{"formula": "V_O with 2 Al replacing 2 adjacent Hf near the a-HfO2/a-SiO2 interface", "case": "1.2 Å into the a-HfO2 from interface 1", "xc": "r²SCAN", "remark": "one site in one model; a nearby site is lower; a lower state of another sort isn't counted; a lower structure may be missing; includes a wider rearrangement of the stack; not checked against measurements", "passivation reaction energy (negative if exothermic) exchanging atoms with fcc Al and hcp Hf (Fermi level at mid-gap of amorphous HfO2) [eV]": 1.66}